Calculated properties

At the GW (G0W0@HSE06) level, VSe in No. 63 shows a theoretical largest spacing between adjacent energy levels near the Fermi level of 2.660 eV and a theoretical energy gap between occupied and unoccupied states of 2.660 eV.
According to DFT (r2SCAN), neutral interstitial Ga (Ga_i) in Al2GaAu3 in No. 11 (calculated in a cell of 24 atoms) has a largest host-atom relaxation distance of 2.409 Å.
At the GW (G0W0@r²SCAN) level, a neutral O-site vacancy (v_O) (site 2 of 3) in V2O5 in No. 43 (calculated in a cell of 28 atoms) shows a theoretical energy gap between occupied and unoccupied states of 3.100 eV.
According to DFT (r2SCAN), the (010) surface of RhNi3Si2 in Pmc21 (13.8 Å film) has an average nearest-neighbour interatomic distance of 2.273 Å, a slab thickness between the outermost nuclei of 12.37 Å and a min. internuclear distance of 2.192 Å.
According to DFT (r2SCAN), the (110) face of Sn4Sr in No. 63 (t_film = 4.6 Å) has a surface energy of 0.51 J m⁻².
At the DFT-PBEsol level, V3NbO10 in No. 1 (remark: doubtful: it relaxed to a cell whose proportions differ from the given one's by over 8%) shows a m_h* (harmonic average over directions) of 2.189 m_e and an E_mix (ref. Nb2O5 and V2O5, both C2/m) of 21.71 meV per atom.
At the AM05 level, ZnCaBa4 in No. 123 (remark: without LO-TO splitting) shows a highest phonon wavenumber at q = 0 (without LO–TO splitting) of 129 1/cm.
At the HSE06+D3 level, HfLi2Br6 in No. 162 shows a theoretical minimum direct energy gap of 4.575 eV.
According to TASK, a 2D form of YSiTe3 has an electron affinity of 4.12 eV.
At the DFT (r2SCAN) level, the (100) face of AuHfN in No. 59 (t_film = 9.2 Å) shows a work function Φ of 3.87 eV.
According to PBEsol+DMFT, PdCoSi in No. 129 has a maximum PM-phase persistent d-shell moment of 0.227 μB and an instantaneous d-shell moment (maximum over sites) of 1.357 μB.
At the HISS level, the (100) face of ZnLiRbO2 in No. 12 (t_film = 14.3 Å) shows a theoretical band gap E_g of 3.36 eV.